Calculated properties

crystal  symmetry  case  functional  remark  energy of substitution [eV]
NiC4N2H8O4  C2/m, No. 12  F atom occupying an O lattice site (F_O), substituted fraction x = 1/8  rVV10  doubtful: the cell isn't fully relaxed  1.3